[PBEsol] CdMnTe2 (cadmium manganese telluride) [Cm], (001) in-plane biaxial strain of -1%: largest spin moment on one atom = 4.100 μB, energy relative to the unstrained cell = 1.312 meV/atom, mean in-plane stress, positive in tension = -0.658 GPa